DFT results

transition-state theory on r²SCAN+rVV10 gives the etch step CCl4(g) → CCl3 (near the surface, with no covalent bond to it) + Cl (on 1 Ti), with the surface's Ti-O and Ti-O parted, where the CCl3 is held as a cation (CCl4 breaking its C-Cl bond) on bare anatase TiO2(001) (1.28 nm² cell) (remark: not checked against measurements; the saddle may be that of another motion; the surface is metastable, as it has a lower form) a log10 of the rate of crossing the barrier in s⁻¹ (from the gas at 1 Torr, per free site, 25 °C) of -4.3, a log10 of the rate of crossing the barrier in s⁻¹ (from the gas at 1 Torr, per free site, 250 °C) of -1.5, a log10 of the rate of crossing the barrier in s⁻¹ (from the gas at 1 Torr, per free site, 600 °C) of 0.1, a log10 of the rate constant of crossing the barrier in s⁻¹ (from the adsorbed state, 25 °C) of -2.5, a log10 of the rate constant of crossing the barrier in s⁻¹ (from the adsorbed state, 250 °C) of 4.2 and a log10 of the rate constant of crossing the barrier in s⁻¹ (from the adsorbed state, 600 °C) of 7.7. transition-state theory on ωB97M-V//r²SCAN+rVV10 predicts that the reaction O-Zr(NMe2)3* + H2O → O-Zr(NMe2)2(OH)* + HNMe2 (co-reactant's ligand exchange; following O-H* + Zr(NMe2)4 → O-Zr(NMe2)3* + HNMe2; the grafted Zr is bonded to two O and one OH of the surface) on OH-terminated amorphous Ta₂O₅ (4.7 OH/nm²) (cell cross-section 1.27 nm² parallel to the surface) (remark: r2SCAN+rVV10 missed its lab check on barriers; a higher saddle may lie on the way; one patch of a glass that a learned potential made; the reference surface relaxed to a lower form; the starting fragment isn't quite the equation's) has a log10 of the rate of crossing the barrier in s⁻¹ (from the gas at 1 Torr, per free site, 100 °C) of -0.3, a log10 of the rate of crossing the barrier in s⁻¹ (from the gas at 1 Torr, per free site, 200 °C) of 0.2, a log10 of the rate of crossing the barrier in s⁻¹ (from the gas at 1 Torr, per free site, 300 °C) of 0.6, a log10 of the rate of crossing the barrier in s⁻¹ (from the gas at 1 Torr, per free site, 400 °C) of 0.9, a log10 of the rate constant of crossing the barrier in s⁻¹ (from the adsorbed state, 100 °C) of 0.9 and a log10 of the rate constant of crossing the barrier in s⁻¹ (from the adsorbed state, 200 °C) of 3.3. transition-state theory on HSE06-D3(BJ)//r²SCAN+rVV10 predicts that the ligand transfer F* + SOCl2 → Cl* + SOFCl, which hands Cl to a top Al atom (originally bonded to 5 F) on fivefold-coordinated site on the α-AlF₃ (01-12) surface (simulation cell with a 1.92 nm² cross-section parallel to the surface) (remark: r2SCAN+rVV10 missed its lab check on barriers; a higher saddle may lie on the way; a lower path may exist; the barrier may be largely the molecule's release from another site) has a log10 of the rate of crossing the barrier in s⁻¹ (from the gas at 1 Torr, per free site, 350 °C) of -2.2, a log10 of the rate constant of crossing the barrier in s⁻¹ (from the adsorbed state, 150 °C) of -7.5, a log10 of the rate constant of crossing the barrier in s⁻¹ (from the adsorbed state, 250 °C) of -3.5 and a log10 of the rate constant of crossing the barrier in s⁻¹ (from the adsorbed state, 350 °C) of -0.8. transition-state theory on HSE06-D3(BJ)//r²SCAN+rVV10 predicts that the reaction N-Zr(NEtMe)3* + NH3 → N-Zr(NH2)(NEtMe)2* + HNEtMe (co-reactant's ligand exchange; following N-H* + Zr(NEtMe)4 → N-Zr(NEtMe)3* + HNEtMe; the grafted Zr is bonded to one NH and one NH2 of the surface) on β-Si₃N₄ (0001) surface with NH₂ and NH densities of 6.0 and 6.0 nm⁻², respectively (cell cross-section 1.50 nm² parallel to the surface) (remark: r2SCAN+rVV10 missed its lab check on barriers) has a log10 of the rate of crossing the barrier in s⁻¹ (from the gas at 1 Torr, per free site, 100 °C) of 0.0, a log10 of the rate of crossing the barrier in s⁻¹ (from the gas at 1 Torr, per free site, 200 °C) of 0.6, a log10 of the rate of crossing the barrier in s⁻¹ (from the gas at 1 Torr, per free site, 300 °C) of 0.9, a log10 of the rate of crossing the barrier in s⁻¹ (from the gas at 1 Torr, per free site, 400 °C) of 1.2, a log10 of the rate constant of crossing the barrier in s⁻¹ (from the adsorbed state, 100 °C) of 2.1 and a log10 of the rate constant of crossing the barrier in s⁻¹ (from the adsorbed state, 200 °C) of 4.4. transition-state theory on HSE06-D3(BJ)//r²SCAN+rVV10 with a ωB97M-V cluster correction gives the reaction GaMe3 → GaMe2* + Me* (dissociative adsorption) on bare, siloxane-bridged (0001) surface of α-quartz SiO₂ (calculated in a cell of 1.44 square nanometers) (remark: r2SCAN+rVV10 missed its lab check on barriers; may be largely strain) a log10 of the rate of crossing the barrier in s⁻¹ (from the gas at 1 Torr, per free site, 100 °C) of -35.8, a log10 of the rate of crossing the barrier in s⁻¹ (from the gas at 1 Torr, per free site, 200 °C) of -28.6, a log10 of the rate of crossing the barrier in s⁻¹ (from the gas at 1 Torr, per free site, 300 °C) of -23.8, a log10 of the rate of crossing the barrier in s⁻¹ (from the gas at 1 Torr, per free site, 400 °C) of -20.5, a log10 of the rate constant of crossing the barrier in s⁻¹ (from the adsorbed state, 100 °C) of -30.2 and a log10 of the rate constant of crossing the barrier in s⁻¹ (from the adsorbed state, 200 °C) of -21.5. transition-state theory on RPBE//r²SCAN+rVV10 predicts that the reaction O-AlBr2* + H2O → O-AlBr(OH)* + HBr (co-reactant's ligand exchange; following O-H* + AlBr3 → O-AlBr2* + HBr; the grafted Al is bonded to one O and two OH of the surface) on hydroxylated α-Al₂O₃(0001) with 15.3 bridging OH/nm² (cell cross-section 1.37 nm² parallel to the surface) (remark: r2SCAN+rVV10 missed its lab check on barriers; a lower path may exist; the products lie above the transition state; the saddle may be that of another motion) has a log10 of the rate of crossing the barrier in s⁻¹ (from the gas at 1 Torr, per free site, 100 °C) of 1.6, a log10 of the rate of crossing the barrier in s⁻¹ (from the gas at 1 Torr, per free site, 200 °C) of 1.9, a log10 of the rate of crossing the barrier in s⁻¹ (from the gas at 1 Torr, per free site, 300 °C) of 2.1, a log10 of the rate of crossing the barrier in s⁻¹ (from the gas at 1 Torr, per free site, 400 °C) of 2.3, a log10 of the rate constant of crossing the barrier in s⁻¹ (from the adsorbed state, 100 °C) of 9.8 and a log10 of the rate constant of crossing the barrier in s⁻¹ (from the adsorbed state, 200 °C) of 10.6. transition-state theory on r²SCAN+rVV10 gives the etch step (*Ge)Si(OH)3 + HCl(g) → *GeH + SiCl(OH)3(g) (HCl breaking the last Si-Ge back bond) on hydrogen-terminated germanium (111) with one Ge-H bond per top-layer atom (computational cell spanning 1.25 nm² in the surface plane) (remark: this method missed its lab check on barriers) a log10 of the rate of crossing the barrier in s⁻¹ (from the gas at 1 Torr, per free site, 25 °C) of -11.0, a log10 of the rate of crossing the barrier in s⁻¹ (from the gas at 1 Torr, per free site, 250 °C) of -5.6, a log10 of the rate of crossing the barrier in s⁻¹ (from the gas at 1 Torr, per free site, 600 °C) of -2.7, a log10 of the rate constant of crossing the barrier in s⁻¹ (from the adsorbed state, 25 °C) of -6.5, a log10 of the rate constant of crossing the barrier in s⁻¹ (from the adsorbed state, 250 °C) of 1.3 and a log10 of the rate constant of crossing the barrier in s⁻¹ (from the adsorbed state, 600 °C) of 5.4. transition-state theory on HSE06-D3(BJ)//r²SCAN+rVV10 with a ωB97M-V cluster correction gives the etch step (*C)Si(OH)3 + H2O(g) → *CH + Si(OH)4(g) (H2O breaking the last Si-C back bond; once the site has reacted with 2 H2O) on hydrogen-terminated 4H-SiC(0001) with one Si-H bond per top-layer Si atom (computational cell spanning 0.98 nm² in the surface plane) (remark: r2SCAN+rVV10 missed its lab check on barriers; on the hexagonally stacked one of this polytype's two terraces) a log10 of the rate of crossing the barrier in s⁻¹ (from the gas at 1 Torr, per free site, 25 °C) of -18.1, a log10 of the rate of crossing the barrier in s⁻¹ (from the gas at 1 Torr, per free site, 250 °C) of -9.4, a log10 of the rate of crossing the barrier in s⁻¹ (from the gas at 1 Torr, per free site, 600 °C) of -4.7, a log10 of the rate constant of crossing the barrier in s⁻¹ (from the adsorbed state, 25 °C) of -15.5, a log10 of the rate constant of crossing the barrier in s⁻¹ (from the adsorbed state, 250 °C) of -3.5 and a log10 of the rate constant of crossing the barrier in s⁻¹ (from the adsorbed state, 600 °C) of 2.8. transition-state theory on rev-vdW-DF2//r²SCAN+rVV10 gives the reaction H2S(g) → SH* + H* (dissociative adsorption; SH goes to the Ga atom and H to the P atom) at two bonded surface atoms (bare Ga and bare P) on clean GaP(110) (1.25 nm² cell) (remark: r2SCAN+rVV10 missed its lab check on barriers) a log10 of the rate of crossing the barrier in s⁻¹ (from the gas at 1 Torr, per free site, 400 °C) of 2.5, a log10 of the rate of crossing the barrier in s⁻¹ (from the gas at 1 Torr, per free site, 550 °C) of 2.5, a log10 of the rate of crossing the barrier in s⁻¹ (from the gas at 1 Torr, per free site, 700 °C) of 2.5, a log10 of the rate constant of crossing the barrier in s⁻¹ (from the adsorbed state, 400 °C) of 7.1, a log10 of the rate constant of crossing the barrier in s⁻¹ (from the adsorbed state, 550 °C) of 8.2 and a log10 of the rate constant of crossing the barrier in s⁻¹ (from the adsorbed state, 700 °C) of 8.9. transition-state theory on r²SCAN+rVV10 gives the reaction SbH3(g) → SbH2* + H* (dissociative adsorption) at the two atoms of the upper terrace's last dimer (bare Si and bare Si) on otherwise H-terminated Si(001)-(2×1) with rebonded SB steps (cell cross-section 4.73 nm² parallel to the surface) (remark: this method missed its lab check on barriers; a barrierless path may exist; a lower path may exist) a log10 of the rate of crossing the barrier in s⁻¹ (from the gas at 1 Torr, per free site, 400 °C) of 3.8, a log10 of the rate of crossing the barrier in s⁻¹ (from the gas at 1 Torr, per free site, 600 °C) of 3.6, a log10 of the rate of crossing the barrier in s⁻¹ (from the gas at 1 Torr, per free site, 800 °C) of 3.5, a log10 of the rate of crossing the barrier in s⁻¹ (from the gas at 1 Torr, per free site, 1000 °C) of 3.4, a log10 of the rate constant of crossing the barrier in s⁻¹ (from the adsorbed state, 400 °C) of 12.0 and a log10 of the rate constant of crossing the barrier in s⁻¹ (from the adsorbed state, 600 °C) of 12.1. transition-state theory on r²SCAN+rVV10 predicts that the reaction AsH3(g) → AsH2* + H* (dissociative adsorption; AsH2 goes to the Ga atom and H to the Bi atom) at two bonded surface atoms (bare Ga and bare Bi) on clean (110) surface of GaAs (cell cross-section 1.35 nm² parallel to the surface) (remark: this method missed its lab check on barriers) has a log10 of the rate of crossing the barrier in s⁻¹ (from the gas at 1 Torr, per free site, 400 °C) of -0.5, a log10 of the rate of crossing the barrier in s⁻¹ (from the gas at 1 Torr, per free site, 550 °C) of 0.1, a log10 of the rate of crossing the barrier in s⁻¹ (from the gas at 1 Torr, per free site, 700 °C) of 0.6, a log10 of the rate constant of crossing the barrier in s⁻¹ (from the adsorbed state, 400 °C) of 5.5, a log10 of the rate constant of crossing the barrier in s⁻¹ (from the adsorbed state, 550 °C) of 6.8 and a log10 of the rate constant of crossing the barrier in s⁻¹ (from the adsorbed state, 700 °C) of 7.8. transition-state theory on RPBE//r²SCAN+rVV10 predicts that the reaction H(g) + NH2* → NH* + H2(g) (abstraction by a radical) at a surface C atom on otherwise H-terminated diamond (110) surface (next to an H-covered C atom, in-plane cell area 1.07 nm²) (remark: r2SCAN+rVV10 missed its lab check on barriers) has a log10 of the rate of crossing the barrier in s⁻¹ (from the gas at 1 Torr, per free site, 700 °C) of 4.7, a log10 of the rate of crossing the barrier in s⁻¹ (from the gas at 1 Torr, per free site, 900 °C) of 4.7 and a log10 of the rate of crossing the barrier in s⁻¹ (from the gas at 1 Torr, per free site, 1100 °C) of 4.7. transition-state theory on RPBE//r²SCAN+rVV10 predicts that the reaction Ge2H6(g) → Ge2H5* + H* (dissociative adsorption; Ge2H5 goes to the Ge atom and H to the Sn atom) at the two atoms of one dimer (bare Ge and bare Sn) on Ge(001)-(2×1) with all other surface sites capped by H (cell cross-section 2.56 nm² parallel to the surface) (remark: r2SCAN+rVV10 missed its lab check on barriers) has a log10 of the rate of crossing the barrier in s⁻¹ (from the gas at 1 Torr, per free site, 300 °C) of -8.6, a log10 of the rate of crossing the barrier in s⁻¹ (from the gas at 1 Torr, per free site, 400 °C) of -7.1 and a log10 of the rate of crossing the barrier in s⁻¹ (from the gas at 1 Torr, per free site, 500 °C) of -5.9.